Calculated properties

compound & symmetry & case & theory & remark & result \\
\hline
Co2PSiY & I4mm, No. 107 & - & r²SCAN & without LO-TO splitting & top zone-centre optical mode 395 cm-1 \\
magnesium telluride & Fm-3m, No. 225 & (001) in-plane biaxial strain of +1.5% & r²SCAN & - & E_strained − E_unstrained 3.705 meV atom⁻¹; average in-plane stress (σxx + σyy)/2 (tensile > 0) 1.456 GPa \\
intermetallic Ti4Zn & I4/mmm, No. 139 & - & HSE06 & doubtful: it relaxed to a cell whose proportions differ from the given one's by over 8% & density of states within about 0.4 eV of the Fermi energy 0.775 states/eV per atom \\
SSe3Sn4 & Pmmm, No. 47 & - & PBEsol & - & mean atomic volume 26 Å3/atom \\